Calculated properties

At the RPA@r2SCAN level, CaPbF₄ (calcium lead fluoride) (P4/mmm) shows a mixing energy relative to CaF₂ and PbF₂ in the Fm3̄m structure of 25.38 meV per atom.
At the HSE06 level, Ca₃PbF₈ (calcium lead fluoride) (Pm3̄m) (remark: doubtful: it includes the strain energy of another functional's geometry) shows a mixing energy relative to CaF₂ and PbF₂ in the Fm3̄m structure of 18.61 meV per atom.